Simulation summary

Ta2CoB2 (Immm), (112) surface by DFT-r2SCAN -> non-dissociative H$_2$O adsorption energy with the r2SCAN functional -1.02 eV
MgCdZn$_2$Te$_4$ (I-42m) by r2SCAN+rVV10 -> relative area of the {001} form in the equilibrium morphology 3.7 %
MgTe$_2$O$_5$ (Pbcn) by r2SCAN, averaged at 300 K, over all directions -> ⟨m$_h$*⟩ 0.68 m0
Sc$_3$TiO$_6$ (Ia-3) by DFT-r2SCAN -> average surface energy of the equilibrium crystal shape 1.084 J m⁻², flatness of the crystal's equilibrium form 1, elongation of the Wulff shape 1, ΔE$_f$ (5 nm particle) -3.558 eV/atom
NbPd$_2$Te$_3$ (P2$_1$/m) by optB86b-vdW -> formation enthalpy -0.4 eV/atom
MgV$_4$Ru$_5$ (P4/mmm) by DFT-r2SCAN -> V/N 14 Å3/atom
Fe3CoGa (R-3m), (10-14) surface by r2SCAN+rVV10 (remark: perhaps lowered by a distortion) -> specific surface energy 2.5 J m⁻²
Nb$_3$Be$_3$B (Imm2) by DFT-r2SCAN -> shear modulus 134 GPa, Young's modulus 326 GPa